Q: What does HISS give for interstitial H near the interface of nitrided SiO2 on 4H-SiC(11-20) (3.7 Å into the 4H-SiC from interface 1, bonded to 1 C + 1 Si at charge +1, bonded to 3 Si at charge -1) (remark: one site in one model; shallow levels aren't counted)?
A: The equilibrium charge state for EF = E_VBM of 4H-SiC is 1 e and the stable charge state for EF at the 4H-SiC conduction band minimum is -1 e.